First-principles data

formula & space group & system & method & net atomic charge of Ta from Bader analysis, defect charge state +5 [e] & net atomic charge of Ta from Bader analysis, defect charge state 0 [e] & net atomic charge of Ta from Bader analysis, defect charge state -1 [e] & net atomic charge of Ta from Bader analysis, defect charge state -2 [e] \\
\hline
Al7BN8 & Cm, monoclinic & Ta_i, atomically ordered alloy & r²SCAN & 2.56 & 1.85 & 1.82 & 1.58 \\